- Cu2O(100) with 5.6 bridging OH per nm² (a model of copper's native oxide), reaction O-[C4H12NSi]* + Ru(EtCp)2 → O-Ru(EtCp)* + [C4H12NSi]EtCp (Ru(EtCp)2 = bis(ethylcyclopentadienyl)ruthenium) at a full inhibitor layer of bis(dimethylamino)dimethylsilane (bound by SiMe2(NMe2)2 + H* → SiC4H12N* + C2H7N; 1.4 per nm²), 1.43 nm² cell: optB88-vdW//r2SCAN+rVV10 (remark: not checked against measurements; from a constrained structure, not a true saddle) transition-state energy (relative to the separated reactants) 3.43 eV, activation barrier (from the adsorbed state) 4.44 eV
- loss of one H atom from adsorbed SiHCl$_2$ to the Rh(111) surface, leaving SiCl$_2$* and H*: harmonic transition-state theory on rev-vdW-DF2 (remark: this method missed its lab check on barriers; the saddle is mainly another motion than the bond's breaking) log10 of the forward rate constant in s⁻¹ (200 °C) 11.0, log10 of the forward rate constant in s⁻¹ (300 °C) 11.3, log10 of the forward rate constant in s⁻¹ (400 °C) 11.5, log10 of the backward rate constant in s⁻¹ (300 °C, per site at unit coverages) 4.1
- Hf$_2$Hg [I4/mmm], after r2SCAN structural relaxation: r2SCAN+SOC + Boltzmann transport with a constant relaxation time (remark: the same calculation in r2SCAN missed its lab check on Hall coefficients for a constant mean free path; the lattice has imaginary phonons at 295 K in one or more functionals; the mean Hall coefficient's sign depends on the scattering that is assumed) ordinary weak-field Hall coefficient at 295 K (negative if electron-like) (field along a) -1.58 ×10⁻¹⁰ m³/C, ordinary weak-field Hall coefficient at 295 K (negative if electron-like) (field along c) 0.775 ×10⁻¹⁰ m³/C, ordinary weak-field Hall coefficient at 295 K (negative if electron-like) (averaged over directions) -0.793 ×10⁻¹⁰ m³/C
- reaction CHCHC* → CHC* + CH* on Si/Ti-terminated C54-TiSi2(131) (axes a < b < c): harmonic transition-state theory on r2SCAN+rVV10//rev-vdW-DF2 (remark: the same calculation in rev-vdW-DF2 missed its lab check on barriers) log10 of the forward rate constant in s⁻¹ (200 °C) 0.9, log10 of the forward rate constant in s⁻¹ (300 °C) 3.1, log10 of the forward rate constant in s⁻¹ (400 °C) 4.6, log10 of the backward rate constant in s⁻¹ (300 °C, per site at unit coverages) 2.6
- (OH + H)/Si(100)-(2×1) (one pair per dimer, all OH on one side of the row), C atom (in C4F5; bonded to 2 F and C; 1.1 Å above the adsorbate-free surface's top heavy atom) of reacted hexafluorobutadiene (split into C4F5 (on Si) and F (on Si)), surface coverage 0.85 nm⁻²: PBEsol ΔSCF on r2SCAN+rVV10 geometries (remark: its lab check passed, but had no case like this; other products may be lower; less sure, as electrons probably drifted into a level that the hole pulls down) core-level C 1s binding energy (from the vacuum level of the adsorbate-free surface, calibrated to one measured line) 293.52 eV
- Σ39 (752)[-111] symmetric tilt grain boundary in fcc Cu: RPBE (remark: not checked against measurements) work of separation 1.93 J/m²
- Ga$_2$O$_3$ with an amorphous structure, O atom (bonded to 3 Ga; 3.24 Å from the defect) at an O vacancy holding one H (charge -1; as H on metal; the missing O was bonded to 3 Ga; nearest metals Ga at 1.7 Å, Ga at 1.9 Å, Ga at 2.2 Å, Ga at 2.7 Å and Ga at 3.2 Å): r2SCAN meta-GGA (remark: such values missed their lab check; a learned potential made the glass; metals trap two of the electrons, and in HSE06 such forms are almost never as stable as charge +1) quadrupole coupling C_Q of ¹⁷O 4.86 MHz, field-gradient asymmetry η 0.49
- the reaction Ru(CH3CH(CH2)CH3)Cl3* → Ru(CH3C(CH2)CH3)Cl3* + H* on Al-terminated RuAl(100): RPBE//rev-vdW-DF2 (remark: this method puts whole depositions too far uphill) reaction energy (each species adsorbed separately) 0.12 eV
- a-InGaZnO$_4$ model prepared by cooling at 3 K/ps, In atom (bonded to 5 O; to 6 O without the defect; 2.57 Å from the defect) at an O vacancy holding two H (charge 0; as two H on metals; the missing O was bonded to 2 In, 1 Ga and 1 Zn; nearest metals Ga at 1.7 Å, Zn at 2.0 Å, In at 2.2 Å, In at 2.6 Å and Zn at 3.3 Å): r2SCAN meta-GGA (remark: not checked against measurements; a learned potential made the glass; with the core hole its sign may differ) initial-state In 1s binding-energy shift (relative to its element's mean in the defect-free film) 0.38 eV, initial-state In 1s binding-energy shift (relative to the same atom without the defect) 0.22 eV
- amorphous In-Ga-Zn-O (In:Ga:Zn = 4:2:3), metal atom (of those within 4 Å) whose 1s level changes most at an O vacancy (charge +2): HSE06 ΔSCF on r2SCAN geometries (remark: not checked against measurements; a learned potential made the glass; without the cell's charged background, about 0.2 eV higher per unit of positive charge; some sites include a lasting rearrangement of the glass) core-level In 3d binding-energy shift (relative to its element's mean in the defect-free film, mean over 8 sites where that is In) 0.61 eV, core-level In 3d binding-energy shift (relative to its element's mean in the defect-free film, lowest of 8 sites where that is In) 0.38 eV, core-level In 3d binding-energy shift (relative to its element's mean in the defect-free film, highest of 8 sites where that is In) 0.78 eV, core-level In 3d binding-energy shift (relative to its element's mean in the defect-free film, mean over the 3 sites where it's bonded to 4 O) 0.71 eV, core-level In 3d binding-energy shift (relative to its element's mean in the defect-free film, mean over the 5 sites where it's bonded to 5 O) 0.54 eV
- Ge–O bond cleavage in Ge(OH)$_2$F-OGe(OH)$_3$ (a cluster model of GeO$_2$) by OH⁻ in aqueous solution, plus 3 explicit H2O, etchant conc. 1 M, proceeding associatively on a path other than the lowest found: PBE0-D3(BJ)/SMD//B3LYP-D4 (remark: this method missed its lab check) Gibbs energy barrier at 25 °C (largest rise from the reactants or any minimum reached first) 57.3 kJ/mol
- Re_W–H_ad defect pair in a free-standing trigonal-prismatic (2H) WSe$_2$ monolayer: r2SCAN+rVV10 (remark: the same atoms are lower as another defect; not checked against measurements) binding energy (positive if they attract) (between neutral defects) 0.96 eV